DFT results

Pb₄Sn₃Se₇ in R3̄m, rhombohedral (R-3m order with 29% unlike pairs) was studied in LDA, where its energy relative to the R3̄m ordering with 43% unlike pairs equals -0.518 meV atom⁻¹.